DFT results

Crystal & Symmetry & Case & Functional & Remark & Density of states within about 0.2 eV of the Fermi energy [states/eV per atom] \\
\hline
InMgCa (100) surface & P4/nmm & 13.4 Å thick & WC & doubtful & 0.514 \\